DFT results

With r²SCAN, we obtain for MgSc6Se8 (space group Fm-3m) (remark: metallic, and in good metals electrons carry most of the heat) a K/μ of 1.55, a longitudinal sound velocity of 5.50 km s⁻¹, a sound velocity vT (shear mode) of 3.24 km s⁻¹, a Debye sound velocity vD of 3.59 km s⁻¹, a Debye temperature TD of 385 K and a κ_min of 0.86 W m⁻¹ K⁻¹.
Calculations on Pt2TiSi (space group Cmcm) with r²SCAN (remark: metallic, and in good metals electrons carry most of the heat) yield a K/μ of 2.91, a longitudinal sound velocity of 4.99 km s⁻¹, a sound velocity vT (shear mode) of 2.42 km s⁻¹, a Debye sound velocity vD of 2.72 km s⁻¹, a Debye temperature TD of 329 K and a κ_min of 0.90 W m⁻¹ K⁻¹.
With r²SCAN, we obtain for Y4AuSeS2 (space group P2/m) (remark: metallic, and in good metals electrons carry most of the heat) a K/μ of 2.05, a longitudinal sound velocity of 4.65 km s⁻¹, a sound velocity vT (shear mode) of 2.53 km s⁻¹, a Debye sound velocity vD of 2.82 km s⁻¹, a Debye temperature TD of 295 K and a κ_min of 0.67 W m⁻¹ K⁻¹.
Calculations on Ta5Mo3 (space group P2/m) with r²SCAN (remark: metallic, and in good metals electrons carry most of the heat) yield a K/μ of 3.09, a longitudinal sound velocity of 4.73 km s⁻¹, a sound velocity vT (shear mode) of 2.25 km s⁻¹, a Debye sound velocity vD of 2.53 km s⁻¹, a Debye temperature TD of 293 K and a κ_min of 0.78 W m⁻¹ K⁻¹.